Computed values

| Crystal | Symmetry | System | Method | Ionization potential [eV] |
|---|---|---|---|---|
| Ag3Hg2In3Te8 | P-4 | (110) surface, ending in AgHg2InTe4 over Ag2In2Te4, from the bulk band edges | HSE06 | 5.42 |